{"formula": "Au2Pt3", "sg": "P-3m1", "case": "Cu atom occupying an Au lattice site, substitution level 1/14", "xc": "r2SCAN+SOC", "density of states within about 0.4 eV of the Fermi level [states/eV per atom]": 0.812}
{"formula": "ZrPS", "sg": "C2/m", "case": "Br atom occupying a S lattice site, substitution level 1/10", "xc": "DFT-LDA", "density of states within about 0.4 eV of the Fermi level [states/eV per atom]": 0.167}
{"formula": "Mg5YAg6", "sg": "P2/m", "xc": "OFR2", "density of states within about 0.4 eV of the Fermi level [states/eV per atom]": 0.347}
{"formula": "V2CS", "sg": "R-3m", "case": "neutral vanadium vacancy, 28-site supercell", "xc": "HSE", "density of states within about 0.4 eV of the Fermi level [states/eV per atom]": 0.338}
{"formula": "Nb15Ta", "sg": "Cmmm", "case": "neutral Nb vacancy (site 5 of 7), 32-site supercell", "xc": "r2SCAN+SOC", "density of states within about 0.4 eV of the Fermi level [states/eV per atom]": 1.348}
{"formula": "W3VN4", "sg": "Pmm2", "case": "Mo atom occupying a W lattice site (site 1 of 3), substitution level 1/12", "xc": "TASK", "density of states within about 0.4 eV of the Fermi level [states/eV per atom]": 0.490}
{"formula": "CoAl5", "sg": "I4/mcm", "xc": "r2SCAN+rVV10", "density of states within about 0.4 eV of the Fermi level [states/eV per atom]": 0.286}
{"formula": "Cr2Co5NiS8", "sg": "I-4m2", "xc": "r²SCAN", "density of states within about 0.4 eV of the Fermi level [states/eV per atom]": 0.906, "energy of mixing from CrNi3S4 and CrCo3S4 in the P-43m structure [meV/atom]": 3.595}
{"formula": "Pd5ZrSc4", "sg": "P4/mmm", "case": "Mg atom occupying a Sc lattice site (site 2 of 2), 25% Mg substitution", "xc": "HSE", "density of states within about 0.4 eV of the Fermi level [states/eV per atom]": 0.538}
{"formula": "TiHf3As4", "sg": "P3m1", "case": "vanadium atom occupying a Ti lattice site, substitution level 1/4", "xc": "GGA-PBEsol", "density of states within about 0.4 eV of the Fermi level [states/eV per atom]": 0.391, "spin polarisation near the Fermi level [%]": 7.02, "net spin moment of the cell [μB]": 0.764, "largest spin moment on one atom [μB]": 1.015}
{"formula": "Cr2WV", "sg": "P4/mmm", "xc": "GGA-PBEsol", "density of states within about 0.4 eV of the Fermi level [states/eV per atom]": 0.608}
{"formula": "β-AuTi3", "sg": "Pm-3n", "xc": "vdW-DF", "density of states within about 0.4 eV of the Fermi level [states/eV per atom]": 1.145}